First-principles data

According to r2SCAN+rVV10, the etch step (*Si)Si(OH)3 + H2O(g) + NH3(g) → *SiH + NH3(g) + Si(OH)4(g) (H2O breaking the last Si-Si back bond, with NH3 as the proton's relay; once the site has reacted with 2 H2O) on H-Si(110) surface with each top Si atom singly terminated (1.25 nm² surface cell) (remark: may include the relief of strain in an etched pit) has a new Si-H bond length in the product of 1.49 Å.